First-principles data

| compound | system | functional | remark | binding energy Eb of the antimony 3d5/2 level with respect to the vacuum level of the surface without adsorbates (calibrated to one measured line) [eV] |
|---|---|---|---|---|
| α-cristobalite SiO2(101) surface with 4.9 single silanol groups per nm² | Sb atom (in C6H18SbSi2Sn; bonded to 2 Si and Sn) of the adsorbed product of the step O-SnCl* + Sb(SiMe3)3 → O-Sn(Sb(SiMe3)2)* + SiMe3Cl (earlier: SnCl2 binds at O-H and loses Cl as HCl), coverage 0.61 per nm² | HSE06 ΔSCF on r2SCAN+rVV10 geometries | its lab check passed, but had no case like this; its calibration, in a metal, may not carry over; the product may have lower forms | 532.63 |